DFT results

formula  system  method  remark  E(+2/+1) − E_V in terms of the 4H-SiC valence band edge [eV]
Si vacancy with added 4 H near the interface of nitrided SiO2 on 4H-SiC(11-20)  2.2 Å into the 4H-SiC from interface 1  HISS  one site in one model; a metastable level in HSE06; the same calculation in HSE06 missed its lab check  0.10